bond scission of adsorbed Ni(CH2CHCH2)2 that gives Ni(CH2CHCH2)* and CH2CHCH2* on the Al-terminated (10-11) surface of Ni2Al3
functional: rev-vdW-DF2
d(Ni–C) at the transition state for the bond being cleaved: 2.78 angstrom
transition-state imaginary-mode wavenumber with immobile slab atoms, sign dropped: 66 cm-1
Bader charge on the adsorbate in the transition state (net): -2.70 e
ZPE correction to the forward barrier: 0.00 eV

reaction NiCp2* → Ni(Cp)* + (Cp)* on Ni/Si-terminated NiSi(111) precovered with 1.3 (Cp) per nm², surface cell area 1.54 nm²
functional: rev-vdW-DF2
remark: the saddle is mainly another motion than the bond's breaking
d(Ni–C) at the transition state for the bond being cleaved: 1.97 angstrom
transition-state imaginary-mode wavenumber with immobile slab atoms, sign dropped: 124 cm-1
Bader charge on the adsorbate in the transition state (net): -0.60 e
ZPE correction to the forward barrier: -0.11 eV